Compound; System; Method; Result
gaseous TeI4; name: tellurium tetraiodide; ωB97M-V//ωB97X-D3(BJ); "I 5p share of the orbital emptied by vertical ionization 87 %; Te 5s share of the orbital emptied by vertical ionization 6 %; Te 5p share of the orbital emptied by vertical ionization 5 %; root-mean-square radius of the orbital emptied by vertical ionization 3.0 Å"
gaseous CFBrI2; name: bromofluorodiiodomethane; ωB97M-V//ωB97X-D3(BJ); "I 5p share of the orbital emptied by vertical ionization 96 %; root-mean-square radius of the orbital emptied by vertical ionization 2.3 Å"
gaseous GeMeI3; name: triiodo(methyl)germane; ωB97M-V//ωB97X-D3(BJ); "I 5p share of the orbital emptied by vertical ionization 100 %; root-mean-square radius of the orbital emptied by vertical ionization 2.4 Å"
gaseous AsI3; name: arsenic triiodide; ωB97M-V//ωB97X-D3(BJ); "I 5p share of the orbital emptied by vertical ionization 71 %; As 4p share of the orbital emptied by vertical ionization 19 %; As 4s share of the orbital emptied by vertical ionization 9 %; root-mean-square radius of the orbital emptied by vertical ionization 2.5 Å"
gaseous TaO2I; name: iododioxotantalum; ωB97M-V//ωB97X-D3(BJ); "I 5p share of the orbital emptied by vertical ionization 89 %; O 2p share of the orbital emptied by vertical ionization 10 %; root-mean-square radius of the orbital emptied by vertical ionization 1.7 Å"
gaseous AlI2; name: aluminium diiodide; ωB97M-V//ωB97X-D3(BJ); "I 5p share of the orbital emptied by vertical ionization 38 %; Al 3s share of the orbital emptied by vertical ionization 37 %; Al 3p share of the orbital emptied by vertical ionization 20 %; share of the orbital emptied by vertical ionization that lies outside the free atoms' occupied shells 6 %; root-mean-square radius of the orbital emptied by vertical ionization 2.2 Å"
gaseous BaI2; name: barium diiodide; ωB97M-V//ωB97X-D3(BJ); "I 5p share of the orbital emptied by vertical ionization 96 %; root-mean-square radius of the orbital emptied by vertical ionization 3.1 Å"
gaseous SnBrI2; name: bromodiiodotin; ωB97M-V//ωB97X-D3(BJ); "I 5p share of the orbital emptied by vertical ionization 38 %; Sn 5p share of the orbital emptied by vertical ionization 24 %; Sn 5s share of the orbital emptied by vertical ionization 21 %; Br 4p share of the orbital emptied by vertical ionization 13 %; root-mean-square radius of the orbital emptied by vertical ionization 2.4 Å"
gaseous GeI4; name: germanium tetraiodide; ωB97M-V//ωB97X-D3(BJ); "I 5p share of the orbital emptied by vertical ionization 100 %; root-mean-square radius of the orbital emptied by vertical ionization 2.4 Å"
gaseous SeI4; name: selenium tetraiodide; ωB97M-V//ωB97X-D3(BJ); "I 5p share of the orbital emptied by vertical ionization 91 %; Se 4s share of the orbital emptied by vertical ionization 6 %; root-mean-square radius of the orbital emptied by vertical ionization 3.0 Å"
gaseous CI2; name: diiodomethylene; ωB97M-V//ωB97X-D3(BJ); "I 5p share of the orbital emptied by vertical ionization 46 %; C 2p share of the orbital emptied by vertical ionization 36 %; C 2s share of the orbital emptied by vertical ionization 16 %; root-mean-square radius of the orbital emptied by vertical ionization 2.0 Å"
gaseous BMeI2; name: diiodo(methyl)borane; ωB97M-V//ωB97X-D3(BJ); "I 5p share of the orbital emptied by vertical ionization 99 %; root-mean-square radius of the orbital emptied by vertical ionization 2.4 Å"